Computed values

compound, space group, case, method, result
SrNi2Ir, #59, Ir-193 Moessbauer spectrometry, DFT (r2SCAN), Ir isomer shift δ (vs. Ir metal) 1.75 mm/s
IrCuZn2, #65, Ir-193 Moessbauer spectrometry, DFT (r2SCAN), Ir isomer shift δ (vs. Ir metal) -0.78 mm/s
RhIrIn4, #123, Ir-193 Moessbauer spectrometry, DFT (r2SCAN), Ir isomer shift δ (vs. Ir metal) -1.13 mm/s
YIrZn2, #62, Ir-193 Moessbauer spectrometry, DFT (r2SCAN), Ir isomer shift δ (vs. Ir metal) 0.89 mm/s
GdIr3B2, #191, Ir-193 Moessbauer spectrometry, DFT (r2SCAN), Ir isomer shift δ (vs. Ir metal) -0.14 mm/s
GaIrCl6, #5, Ir-193 Moessbauer spectrometry, r²SCAN+rVV10, Ir isomer shift δ (vs. Ir metal) -1.83 mm/s
Sc4NiIr2Zn, #166, Ir-193 Moessbauer spectrometry, DFT (r2SCAN), Ir isomer shift δ (vs. Ir metal) 2.08 mm/s
IrGa2Sn, #63, Ir-193 Moessbauer spectrometry, DFT (r2SCAN), Ir isomer shift δ (vs. Ir metal) -0.16 mm/s
Sc4IrAl12, #229, Ir-193 Moessbauer spectrometry, DFT (r2SCAN), Ir isomer shift δ (vs. Ir metal) 0.58 mm/s; Ir Mössbauer ΔEQ 0.00 mm/s
TlIrF6, #148, Ir-193 Moessbauer spectrometry, DFT (r2SCAN), Ir isomer shift δ (vs. Ir metal) -0.44 mm/s
Ba2RhIrGe2, #115, Ir-193 Moessbauer spectrometry, r²SCAN+rVV10, Ir isomer shift δ (vs. Ir metal) -0.22 mm/s
CrRh2Ir, #40, Ir-193 Moessbauer spectrometry, DFT (r2SCAN), Ir isomer shift δ (vs. Ir metal) 0.91 mm/s
Ru5Ir, #8, Ir-193 Moessbauer spectrometry, DFT (r2SCAN), Ir isomer shift δ (vs. Ir metal) 0.96 mm/s
Ta3Mo2Ir, #65, Ir-193 Moessbauer spectrometry, DFT (r2SCAN), Ir isomer shift δ (vs. Ir metal) 1.27 mm/s
Ca2IrO4, #189, Ir-193 Moessbauer spectrometry, DFT (r2SCAN), Ir isomer shift δ (vs. Ir metal) -0.78 mm/s
SrIrPdGe2, I-4m2, 193Ir Mössbauer spectrum, DFT (r2SCAN), Ir isomer shift δ (vs. Ir metal) -0.32 mm/s
Sr2IrAl3, #194, Ir-193 Moessbauer spectrometry, DFT (r2SCAN), Ir isomer shift δ (vs. Ir metal) 0.31 mm/s
La8Ir3AsTe4, #166, Ir-193 Moessbauer spectrometry, r²SCAN+rVV10, Ir isomer shift δ (vs. Ir metal) 3.58 mm/s
MnRh2IrO8, #65, Ir-193 Moessbauer spectrometry, DFT (r2SCAN), Ir isomer shift δ (vs. Ir metal) -0.31 mm/s
La5Ir2In, #140, Ir-193 Moessbauer spectrometry, DFT (r2SCAN), Ir isomer shift δ (vs. Ir metal) 2.63 mm/s
VRh2Ir, Cmcm, 193Ir Mössbauer spectrum, DFT (r2SCAN), Ir isomer shift δ (vs. Ir metal) 1.14 mm/s
Sr2RhIrGa4, #38, Ir-193 Moessbauer spectrometry, DFT (r2SCAN), Ir isomer shift δ (vs. Ir metal) 0.74 mm/s
Ir2VGa, I4/mmm, 193Ir Mössbauer spectrum, DFT (r2SCAN), Ir isomer shift δ (vs. Ir metal) 0.09 mm/s
Ca2IrInC, #123, Ir-193 Moessbauer spectrometry, DFT (r2SCAN), Ir isomer shift δ (vs. Ir metal) 1.18 mm/s